Compound, Symmetry, Functional, Result
Mo3Co4Sn2, P-3m1, HSE06, DOS near EF (about ±0.2 eV) 0.379 states/eV per atom; electron spin polarization in an energy window around EF 32.15 %; maximum atom-resolved spin moment 1.858 μB
Sr4Sn3O10, "I4/mmm, no. 139", MACE-MPA-0 (machine-learned potential), bulk modulus K 130 GPa
Bi2AsS2, C2/m, r²SCAN, median optical transition energy E_med 3.366 eV
Ni6BBi2, "Fm-3m, no. 225", r²SCAN, DOS near EF (about ±0.2 eV) 0.787 states/eV per atom